formula & space group & system & theory & remark & result \\
\hline
zinc-blende SiGe & - & interstitial antimony diffusion, an ordered alloy, path: the lowest for long-range travel within one plane, charge -1 & DFT-PBEsol & a rival form or path lies close; not checked against measurements & minimum eigenvalue of ΔP$_{ij}$ = P$_{ij}$(saddle) − ⟨P$_{ij}$(ground state)⟩, averaged over orientations, P being the elastic dipole tensor (positive for expansion) -4.9 eV; intermediate principal value of the saddle-point elastic dipole tensor relative to the orientation-averaged ground state (positive = expansive) 0.5 eV; ΔP$_{max}$, largest principal elastic dipole of the transition state after subtracting the orientation-averaged ground-state dipole (positive for dilatation of the crystal) 8.9 eV \\
reaction Al(MeCp)I2* → AlI2* + (MeCp)* on Al/Sc-terminated Al3Sc(111) & - & - & rev-vdW-DF2 & this method missed its lab check & activation energy from the adsorbed reactant 0.20 eV; TS energy vs. gas-phase reactant -2.28 eV \\
ZnGaInO$_{4}$ & P2/m & oxygen self-interstitial next to an aluminum substitutional on gallium, cations ordered, energetically most favourable configuration at each charge & DFT-HSE06 & the supercell may bias an open shell's anisotropy; not checked against measurements & lowest principal value of the defect elastic dipole, q = +1, Fermi energy at the valence-band maximum (expansion positive) 3.0 eV; intermediate principal double-force moment of the defect (elastic dipole, positive = expansive), charge +1, Fermi level at the top of the valence band 5.7 eV; P$_{1}$ in the +1 charge state for E$_{F}$ = E$_{v}$ (elastic dipole principal values ordered P$_{1}$ ≥ P$_{2}$ ≥ P$_{3}$, positive for dilatation of the crystal) 19.1 eV \\
SiO surface species on a CoSi$_{2}$(111) slab with silicon termination & - & - & detailed balance with unit sticking on r2SCAN+rVV10//rev-vdW-DF2 & the same calculation in rev-vdW-DF2 missed its lab check on binding energies & desorption rate constant at 200 °C, log10(k/s⁻¹) -13.0; desorption rate constant at 300 °C, log10(k/s⁻¹) -7.8; desorption rate constant at 400 °C, log10(k/s⁻¹) -4.3 \\
pristine (0001) facet of α-phase Al$_{2}$O$_{3}$ & - & O atom (in C2F3O2; bonded to C, and to Al of the surface) of reacted CF3COOH (split into C2F3O2 (on Al) and H (on O)), at a coverage of 0.73/nm² & r2SCAN ΔSCF on r2SCAN+rVV10 geometries & its lab check passed, but had no case like this; other products may be lower & O 1s core-electron binding energy (CEBE) from the adsorbate-free substrate's vacuum level on a scale anchored to one measured line 537.71 eV; ΔE$_{B}$(O 1s) relative to the substrate line 2.38 eV; initial-state contribution to the O 1s core-level shift relative to the substrate peak 1.66 eV; core-hole screening contribution to the O 1s BE shift relative to the substrate signal 0.72 eV \\
the gas-phase dissociation Mo(C4H6)(CO)⁺ → Mo(CO) + 1,3-C4H6⁺ & - & ligand: butadiene & ωB97M-V//ωB97X-D3(BJ) & not checked against measurements; unsure, as CCSD(T) disagrees; a ground state's spin is unsure & dissociation energy D_0 5.05 eV \\
gas-phase dissociative ionization e⁻ + CuCp(thf) → Cu(thf) + Cp⁺ + 2 e⁻ & - & thf: tetrahydrofuran & ωB97M-V//ωB97X-D3(BJ) & not checked against measurements & reaction threshold energy from thermochemistry at 0 K 11.45 eV \\
the reaction CH2C(CH2)NH* → CH2C(CH2)N* + H* on Cu(111) & - & - & r2SCAN+rVV10//rev-vdW-DF2 & the same calculation in rev-vdW-DF2 missed its lab check & activation energy from the adsorbed reactant 1.69 eV \\
surface reaction between WF$_{5}$* and AlH$_{3}$F* giving WHF$_{5}$* and AlH$_{2}$F* on tungsten (110) & - & - & r2SCAN+rVV10//rev-vdW-DF2 & this method puts whole depositions too far uphill & reaction energy at infinite separation of the adsorbed species 0.97 eV \\
dissociation of CH$_{3}$CHCH$_{2}$* into CH$_{3}$CHCH* and H* on Si-terminated hexagonal MoSi$_{2}$(10-11) & - & - & harmonic transition-state theory on rev-vdW-DF2 & this method missed its lab check on barriers & log10 k$_{fwd}$ (s⁻¹) at 200 °C 6.4; log10 k$_{fwd}$ (s⁻¹) at 300 °C 7.5; log10 k$_{fwd}$ (s⁻¹) at 400 °C 8.2; log10 of the reverse rate coefficient in s⁻¹ per surface site at 300 °C, for unit coverages of the reacting species 7.2; log10 of the reaction probability per gas-surface collision at 300 °C 0.0 \\
a regular C-C bond near the interface of SiO2 on the polar faces of 4H-SiC (model 4) & - & 1.1 Å into the 4H-SiC from interface 1, the Si face, (0001), of 4H-SiC against SiO2, total charge 0, reaction: C-C + HCl → C-Cl + H-C & r2SCAN+rVV10 & one path at one site in one model; the end is hardly a minimum; not checked against measurements & reverse barrier 0.01 eV; ΔE = E$_{final}$ − E$_{initial}$ 4.39 eV \\
α-cristobalite SiO$_{2}$(101) surface with 2.4 OSi(CH3)3 and 2.4 OH groups per nm² & - & surface O atom (bonded to H and Si, and to Hf of the adsorbate; 3.3 Å below the adsorbate-free surface's top heavy atom) beside intact adsorbed HfBr4, at a coverage of 0.61/nm² & r2SCAN on r2SCAN+rVV10 geometries & one of several forms of this termination & ground-state QTAIM charge of O -1.48 e; QTAIM charge of O in the presence of the core hole, including the hole's charge -0.93 e \\
Si(100)-(2×1), with one H on each dimer atom & - & band of the symmetric N-C stretch of CH3 bonded to N (mixed with the rock of CH3 bonded to N; 2 modes per cell) at the reacting site after the step Si-H* + HfCp(NMe2)3 → Si-Hf(C5H5)(NMe2)2* + HNMe2, 1.2 nm² cell & r2SCAN+rVV10 & the product may have lower forms & ν̃_harm of the band's lowest-wavenumber component 955 cm-1; highest harmonic normal-mode frequency within the band 961 cm-1 \\
outward hopping of N atoms at the IrAl(110) surface with Al/Ir termination & - & 2.0 N atoms/nm², from the most stable subsurface site within 2.15 Å of the surface to the most stable surface site & BEEF-vdW + harmonic transition-state theory on rescaled rev-vdW-DF2 geometries and vibrations & not checked against measurements & log10 k (k in s⁻¹) at 200 °C 12.1; log10 k (k in s⁻¹) at 300 °C 12.2; log10 k (k in s⁻¹) at 400 °C 12.3 \\
hexagonal La$_{2}$O$_{3}$ & - & hafnium substitutional on lanthanum, chemical potentials referenced to the elemental phases & rev-vdW-DF2 with HSE06 band edges & not checked against measurements & midgap formation energy 0.12 eV; most stable charge state with the Fermi level at midgap 1 e \\
orthorhombic Mo$_{2}$C & - & geometry optimized at the r²SCAN level, axis convention a < c < b & HSE06 + Boltzmann transport with a constant mean free path & the same calculation in r2SCAN missed its lab check & apparent carrier concentration from the magnitude of the mean Hall coefficient at 295 K 5.91 ×10²² cm⁻³; μ$_{H}$/λ at 295 K (mean free path λ in nm) 0.977 cm²/Vs \\
zircon-type ZrSiO$_{4}$ & - & interstitial lithium, chemical potentials referenced to the elemental phases & rev-vdW-DF2 with HSE06 band edges & a lower state may be missing; not checked against measurements & midgap formation energy -1.24 eV; most stable charge state with the Fermi level at midgap 1 e \\
Ru & P6$_{3}$/mmc & W replacing Ru at the coherent twin interface with (10-12) twin plane & DFT-r2SCAN & not checked against measurements & segregation energy E$_{seg}$ at the fault-plane site with the smaller atomic volume, negative if segregation is favourable -0.003 eV; segregation energy at the lowest-energy site near the fault (negative = bound) -0.214 eV \\
reaction Co(tmeda)* → Co* + tmeda* on Co/Si-terminated CoSi(100) & - & tmeda: tetramethylethylenediamine & harmonic transition-state theory on RPBE//rev-vdW-DF2 & DFT didn't follow the whole path & log10 k$_{fwd}$ (s⁻¹) at 200 °C -1.4; log10 k$_{fwd}$ (s⁻¹) at 300 °C 1.0; log10 k$_{fwd}$ (s⁻¹) at 400 °C 2.7; log10 of the reverse rate coefficient in s⁻¹ per surface site at 300 °C, for unit coverages of the reacting species 5.7 \\
Si2ON2 & Cmc21 & Nb on Si's site & r2SCAN with HSE06 band edges & this method missed its lab check on levels & zero-phonon line energy E$_{ZPL}$ for capture of a hole by the defect with charge 0 3.31 eV; reorganisation energy λ for hole capture by a centre of charge 0 1.00 eV; average phonon energy for hole capture in charge state 0 98 meV; lower bound on the Huang–Rhys factor S for hole capture in charge state 0 10.2; classical nonradiative hole-trapping barrier (defect charge 0 before capture) 1.33 eV; emission bandwidth at 300 K for hole capture by a center of charge 0 0.75 eV \\
isolated Au⁰–Au⁰ atom pair & - & lowest electronic state found, relative to the separated-atom limit & scalar-relativistic ωB97M-V & not checked against measurements & potential energy of interaction with the atoms 0.45 Å apart 8152.3 eV; potential energy of interaction with the atoms 0.5 Å apart 5651.0 eV; potential energy of interaction with the atoms 0.6 Å apart 2935.1 eV; potential energy of interaction with the atoms 0.7 Å apart 1642.8 eV; potential energy of interaction with the atoms 0.8 Å apart 959.2 eV; potential energy of interaction with the atoms 0.9 Å apart 579.0 eV \\
solid Zn(Me)2 & - & molecular crystal, SG P21/c, 4 f.u./primitive cell & rev-vdW-DF2 & this method missed its lab check on differences between like compounds & vibrational zero-point energy of the vapour relative to the solid -3.1 kJ/mol \\
gaseous ZrOF & - & name: fluorooxozirconium & ωB97M-V//ωB97X-D3(BJ) & not checked against measurements & IP_vert 7.20 eV; adiabatic ionization energy (AIE) 7.10 eV; electron affinity at the fixed neutral geometry 1.44 eV; AEA 1.48 eV; anion vertical electron detachment energy (VEDE) 1.52 eV \\
*W(OH)F$_{4}$ → *WOF$_{4}$ + *H on t-WSi$_{2}$(112) (tetragonal phase, Si-terminated) & - & - & r2SCAN+rVV10//rev-vdW-DF2 & the same calculation in rev-vdW-DF2 missed its lab check & activation energy from the adsorbed reactant 1.72 eV \\